Simulation summary

trigonal Ac3 O4 (P$\bar{3}$m1) (metal: Ba) was studied in r2SCAN, where its reduction limit V$_{red}$ (vs. Ba) equals 0.00 V and its first-step Ba uptake capacity equals 0 mAh/g.